First-principles data

Task: estimate the transition-state theory on r²SCAN+rVV10 result for the reaction [C6H6N]H* + Ru(EtCp)2 → [C6H6N]Ru(EtCp)* + EtCpH (Ru(EtCp)2 = bis(ethylcyclopentadienyl)ruthenium) at a full inhibitor layer of aniline (bound by aniline → aniline*; 3.3 per nm²) on amorphous HfO2 with 6.7 F per nm² (1.19 nm² cell, gas at 10 Pa) (remark: not checked against measurements; a higher saddle may lie on the way; a spectator ligand has slipped on or left its metal; one patch of a glass that a learned potential made; the slab has a lower form; with estimated vibrations).
Answer: Arrhenius parameter Ea for the rate constant from the adsorbed state at 250 °C 4.39 eV, log10 of the prefactor of the reaction from the adsorbed state in s⁻¹ at 250 °C 13.3, log10(k/s⁻¹) from the adsorbed state at 250 °C -28.9, base-10 logarithm of the reverse rate coefficient in s⁻¹ at 250 °C 5.4 and log10 γ (γ = reaction probability per collision) at 250 °C -40.0

Task: estimate the transition-state theory on optB88-vdW//r²SCAN+rVV10 result for the reaction MoO2(acac)2 → MoO(acac)2* + O* (MoO2(acac)2 = bis(acetylacetonato)dioxomolybdenum) at a full inhibitor layer of (dimethylamino)trimethylsilane (bound by SiMe3(NMe2) → SiC5H14N* + ½ H2; 2.0 per nm²) on clean W(110) surface (supercell area 1.48 nm², p_gas = 10 Pa) (remark: not checked against measurements; the inhibitors move aside, over an unknown barrier; with estimated vibrations).
Answer: Arrhenius parameter Ea for the rate constant from the adsorbed state at 250 °C 1.00 eV, log10(k/s⁻¹) from the adsorbed state at 250 °C 3.8, base-10 logarithm of the reverse rate coefficient in s⁻¹ at 250 °C -0.4 and log10 γ (γ = reaction probability per collision) at 250 °C 0.0

Q: What does transition-state theory on ωB97M-V//r²SCAN+rVV10 give for the reaction Mo(PhEt)(PhEt·H)* + H2 → MoH(PhEt)(PhEt·H)* + H* (with that H on an atom that held the fragment) on β-Si3N4(0001) with 6.0 OH and 6.0 NH per nm², carrying the product of O-H* + Mo(PhEt)2 → O-Mo(PhEt)(PhEt·H)* (supercell area 1.50 nm², p_gas = 10 Pa) (remark: not checked against measurements; a lower path may exist; the reference surface relaxed to a lower form; the slab has a lower form; the surface rearranged as it relaxed)?
A: The Arrhenius parameter Ea for the rate constant from the adsorbed state at 250 °C is 1.07 eV, the log10(k/s⁻¹) from the adsorbed state at 250 °C is 0.5 and the base-10 logarithm of the per-site forward rate in s⁻¹ at 250 °C, assuming no reverse reaction is -7.1.

Q: What does r²SCAN+rVV10 give for the reaction Ru(cymene)(chd) → Ru(chd)* + cymene* (Ru(cymene)(chd) = (1,3-cyclohexadiene)(p-cymene)ruthenium) at a full inhibitor layer of acetylacetone (enol) (bound by Hacac → C5H7O2* + ½ H2; 3.4 per nm²), less one molecule per cell, on pristine TiN(100) (1.78 nm² of surface per supercell) (remark: not checked against measurements; from a constrained structure, not a true saddle; its electronic state is in doubt)?
A: The activation barrier relative to the adsorbed state is 5.07 eV.

Q: What does transition-state theory on rev-vdW-DF2//r²SCAN+rVV10 give for the reaction [C5H7O2]* + HfCp2Me2 → Me* + [C5H7O2]Hf(C5H5)2Me* (HfCp2Me2 = bis(cyclopentadienyl)dimethylhafnium) at a full inhibitor layer of acetylacetone (enol) (bound by Hacac → C5H7O2* + ½ H2; 2.5 per nm²) on bare Ru(0001) (1.57 nm² cell, gas at 10 Pa) (remark: not checked against measurements; other bonds change too; with estimated vibrations)?
A: The log10(net TOF / s⁻¹) at 150 °C, without competing reactions is -3.6, the log10(net TOF / s⁻¹) at 250 °C, without competing reactions is -3.6 and the log10(net TOF / s⁻¹) at 350 °C, without competing reactions is -3.6.

Q: What does r²SCAN+rVV10 give for the reaction Ru(EtCp)* + H2 → RuH* + EtCpH on hydroxylated monoclinic ZrO2(-111), with 4.5 bridging OH per nm², carrying the product of O-H* + Ru(EtCp)(dmpd) → O-Ru(EtCp)* + Hdmpd (1.33 nm² cell) (remark: not checked against measurements)?
A: The energy of the separated products relative to the separated reactants is 2.93 eV.

Q: What does transition-state theory on HSE06-D3(BJ)//r²SCAN+rVV10 give for the reaction O-H* + RuCp2 → O-Ru(C5H5)* + CpH (RuCp2 = bis(cyclopentadienyl)ruthenium) on SiO₂(101) (α-cristobalite, 4.9 single SiOH/nm²) (supercell area 1.63 nm², p_gas = 10 Pa) (remark: r2SCAN+rVV10 missed its lab check on sticking probabilities; the product can fall back, so it assumes a further step that takes 1 s)?
A: The log10(net TOF / s⁻¹) at 150 °C, without competing reactions is -20.8, the log10(net TOF / s⁻¹) at 250 °C, without competing reactions is -15.9, the log10(net TOF / s⁻¹) at 350 °C, without competing reactions is -12.5 and the log10(net TOF / s⁻¹) at 450 °C, without competing reactions is -10.1.

Q: What does optB88-vdW//r²SCAN+rVV10 give for the reaction Ru(chd)(CO)3 → Ru(CO)3* + chd* (Ru(chd)(CO)3 = tricarbonyl(1,3-cyclohexadiene)ruthenium) at a full inhibitor layer of aniline (bound by aniline → C6H6N* + ½ H2; 5.4 per nm²) on bare Cu(111) (1.48 nm² cell) (remark: not checked against measurements; a surface atom is drawn up, over an unknown barrier; from a constrained structure, not a true saddle)?
A: The apparent activation energy relative to the separated reactants is 2.51 eV, the activation barrier relative to the adsorbed state is 3.10 eV and the ETS(inhibited) − ETS(uninhibited), each at its best site is 3.13 eV.

Q: What does r²SCAN+rVV10 give for the reaction O-[C6H11]* + Ru(EtCp)2 → O-Ru(EtCp)* + [C6H11]EtCp* (Ru(EtCp)2 = bis(ethylcyclopentadienyl)ruthenium) at a full inhibitor layer of 3-hexyne (bound by hexyne + H* → C6H11*; 2.8 per nm²), less one molecule per cell, on wz-CoO(0001) with 5.7 bridging OH nm⁻², as a model of the native oxide on cobalt (1.40 nm² of surface per supercell) (remark: an unconfirmed saddle)?
A: The C–C distance at the reaction center in the transition-state structure is 1.83 angstrom, the Ru–O distance between the reacting atoms in the transition state is 3.16 angstrom, the C–O distance between the reacting atoms in the transition state is 1.34 angstrom, the shortest reacting Ru–C distance at the TS (of 5) is 2.15 angstrom and the rTS(Ru–C), longest of 5 reacting contacts is 2.35 angstrom.

Q: What does transition-state theory on HSE06-D3(BJ)//r²SCAN+rVV10 give for the reaction [C5H5N]* + Ru(tmm)(CO)3 → [C5H5N]Ru(tmm)(CO)2* + CO (Ru(tmm)(CO)3 = tricarbonyl(trimethylenemethane)ruthenium) at a full inhibitor layer of pyridine (bound by pyridine → C5H4N* + H*; 2.0 per nm²), less one molecule per cell, on model native oxide of Mo: a-MoO₃, 4.1 OH nm⁻² (supercell area 1.46 nm², p_gas = 10 Pa) (remark: not checked against measurements; a structure isn't fully relaxed; from a constrained structure, not a true saddle; one patch of a glass that a learned potential made; with estimated vibrations)?
A: The log10(k/s⁻¹) from the adsorbed state at 250 °C is -10.5.

Task: estimate the transition-state theory on r²SCAN+rVV10 result for H2 adsorbed on Cu2O(100) with 5.6 bridging OH per nm² (a model of copper's native oxide), carrying the product of Mo(cht)(CO)3 → Mo(cht)(CO)2* + CO (supercell area 1.43 nm², p_gas = 10 Pa) (remark: not checked against measurements; the reference surface relaxed to a lower form).
Answer: log10 of the equilibrium fractional coverage of the molecular (non-dissociated) precursor state at 250 °C, ignoring its reactions -7.3

Q: What does transition-state theory on optB88-vdW//r²SCAN+rVV10 give for the reaction O-[C3H9Si]* + MoO2Cl2 → O-MoOCl2(O[C3H9Si])* at a full inhibitor layer of (dimethylamino)trimethylsilane (bound by SiMe3(NMe2) + H* → SiC3H9* + C2H7N; 2.8 per nm²), less one molecule per cell, on hydroxylated wurtzite ZnO(0001) (5.6 bridging OH/nm²) (supercell area 1.44 nm², p_gas = 10 Pa) (remark: not checked against measurements; an unconfirmed saddle; other bonds change too; the polar slab has an unscreened field; the product can fall back, so it assumes a further step that takes 1 s; with estimated vibrations)?
A: The log10(net TOF / s⁻¹) at 250 °C, without competing reactions is -8.8, the log10(net TOF / s⁻¹) at 400 °C, without competing reactions is -4.2 and the log10(net TOF / s⁻¹) at 550 °C, without competing reactions is -4.2.

Q: What does transition-state theory on rev-vdW-DF2//r²SCAN+rVV10 give for H2 adsorbed on Si(100)-(2×1), with one H on each dimer atom, carrying the product of MoOCl4 → MoOCl3* + Cl* (opening one of the surface's Si-Si bonds) (1.18 nm² cell) (remark: not checked against measurements; the precursor's own reaction is doubtful)?
A: The decadic logarithm of the molecular desorption rate constant in s⁻¹ at 250 °C is 13.0, the decadic logarithm of the molecular desorption rate constant in s⁻¹ at 350 °C is 12.9 and the decadic logarithm of the molecular desorption rate constant in s⁻¹ at 450 °C is 12.9.

Task: estimate the r²SCAN+rVV10 result for tricarbonyl(cycloheptatriene)molybdenum adsorbed on a full inhibitor layer of acetic acid (bound by AcOH → C2H3O* + O* + ½ H2; 3.9 per nm²), less one molecule per cell, on bare Mo(110) (1.54 nm² cell) (remark: not checked against measurements).
Answer: adsorption energy for molecular (undissociated) adsorption, negative if favorable -1.91 eV